Calculated properties

Compound & Space group & System & Method & Remark & Result \\
\hline
PZT 50/50 & R3m & O-site P (PO), on the 9b site with 1 Zr + 1 Ti + 1 Pb neighbours at a mean 2.19 Å & HSE06 & - & distance from the P atom to its nearest neighbour, O (charge +7) 1.54 Å; displacement of the P atom from the lattice site (charge +7) 1.08 Å \\
alpha-molybdenum trioxide & - & P interstitial (P_i) & DD-RSH-CAM & this charge state isn't settled & distance from the P atom to its nearest neighbour, O (charge +5) 1.51 Å; distance from the P atom to its nearest neighbour, O (charge +2) 1.53 Å; distance from the P atom to its nearest neighbour, O (charge 0) 1.53 Å; distance from the P atom to its nearest neighbour, O (charge -3) 1.53 Å \\
zircon-type ZrSiO4 & - & P interstitial (P_i) & HSE06 & - & distance from the P atom to its nearest neighbour, O (charge +3) 1.59 Å; distance from the P atom to its nearest neighbour, O (charge +1) 1.74 Å; distance from the P atom to its nearest neighbour, O (charge -1) 1.88 Å; distance from the P atom to its nearest neighbour, Si (charge -3) 2.15 Å \\